According to r²SCAN+rVV10, lone Sc adatom on a suspended h-BN sheet, one layer thick, with a tetravacancy of one N and its three neighbours, its 6 edge atoms replaced by O (adatom at its binding site) has a Bader charge of Sc of 1.18 e, a Hirshfeld-partitioned spin magnetization on Sc of 0.92 μB, a net spin moment of 1 μB, a shortest Sc–O distance d_min of 2.18 Å and a shortest Sc–B distance d_min of 2.24 Å.
According to DFT (r2SCAN), cleavage along a (01-12) plane doped with Sc at Al sites in Al2O3 [R-3c] (corundum-type structure, 2.05 Sc per nm² or 1 per 2 primitive cells of the plane, neutral cell, cut between atomic planes 1.35 Å apart, with O outermost on both sides, with Sc in the crystal before cleaving) has a Bader charge on Sc of 2.07 e, a closest Sc-O contact of 1.976 Å and an expansion perpendicular to the sheet of 0.10 Å.
According to r²SCAN+rVV10, one Sc atom on free-standing graphene with a divacancy whose 4 rim atoms are replaced by N and O in turn (where it lands) has a Bader charge of Sc of 1.51 e, a Hirshfeld-partitioned spin magnetization on Sc of 0.80 μB, a net spin moment of 1 μB, a shortest Sc–N distance d_min of 2.08 Å and a shortest Sc–O distance d_min of 2.10 Å.
At the DFT (r2SCAN) level, scandium diffusion by exchange with a vacancy in NbC [Fm-3m] (replacing niobium, with a niobium-site vacancy as its partner) shows a Bader charge on Sc at the saddle point of 1.72 e, a local magnetic moment on Sc in the transition state of 0 μB, a transition-state relaxation volume of 6.6 Å^3 and a nearest scandium-carbon distance at the transition state of 2.24 Å.